DFT results

When the (100) surface of HfVO4 (C2/m) (18.1 Å film) is calculated with TASK, the largest spin moment on one atom is 1.119 μB.
We ran HSEsol on a 2D slab of SnVHfS$_{6}$ (#8) (1 layer) and found that its largest spin moment on one atom is 1.095 μB.